Simulation summary

PBEsol predicts that In3NAs2 (#156) has a formation energy of 0.06 eV/atom.
HSE06 predicts that FePd2Ni (#10) has a density of states within about 0.2 eV of the Fermi level of 0.303 states/eV per atom, a spin polarisation near the Fermi level of -33.29 % and a largest spin moment on one atom of 3.445 μB.
r2SCAN-L gives VFe (#129) (remark: doubtful) a magnetic moment of 0.71 μB/atom. Measurements on VFe (CuZn type, Pm-3m) find a saturation moment per atom of 0.49 μB (0 K, ordered state).
r²SCAN predicts that K2Ag2TiS4 (#5) has a density of 3.348 g/cm³, a mean distance to the nearest neighbour of 2.512 Å, a lattice constant a of 11.48 Å, a lattice constant b of 12.26 Å, a lattice constant c of 7.258 Å and a β of the conventional cell of 114.1 °.
r²SCAN gives Pb2Hg3SeTe4 (#71) a density of states within about 0.2 eV of the Fermi level of 0.346 states/eV per atom.
PBEsol predicts that NiCuGaAl (#216) has a density of states within about 0.2 eV of the Fermi level of 0.227 states/eV per atom, a mean Fermi velocity of 10.63 10⁵ m/s, a shear modulus (Hill average) of 47.88 GPa, a Young's modulus (Hill average) of 130.2 GPa, an elastic constant C11 of 173.5 GPa and an elastic constant C12 of 144.7 GPa.
HSE06+D3 predicts that Hf2Sn3S6Se4 (#156) (pressurized to 3 GPa) has a lattice constant a of 3.648 Å, a lattice constant c of 28.79 Å, a density of 6.111 g/cm³, a mean distance to the nearest neighbour of 2.568 Å, a shortest distance from Se to its first shell of neighbours of 2.643 Å and a longest distance from Se to its first shell of neighbours of 2.646 Å.
r²SCAN gives Ta2Ir5RuSi4 (#139) a calculated band gap of 0.00 eV.
r2SCAN+SOC predicts that GeSnC (Imma) (remark: doubtful: the cells may differ in a second way, such as a distortion that only some of them made, so their differences needn't come from the stated change) has a density of states within about 0.4 eV of the Fermi level of 0.247 states/eV per atom.
HSE06+D3 gives Mg2CdSn3O6 (#8) (+6.75% [100]/[010] shear strain) a calculated band gap of 2.47 eV.
r²SCAN gives copper cadmium germanium selenide (Cu2CdGeSe4) (#42) a lattice constant a of 8.169 Å, a lattice constant b of 8.172 Å, a lattice constant c of 11.08 Å, a density of 5.639 g/cm³ and a mean distance to the nearest neighbour of 2.439 Å. Experimentally, Cu2CdGeSe4 (stannite, I-42m) has a density of 5.707 g/cm³ (300 K, X-ray).
OFR2 predicts that Mo3S4Se2 (#8) (+3% biaxial strain in (001), no Poisson relaxation) (remark: doubtful) has an electron effective mass of 0.66 m_e.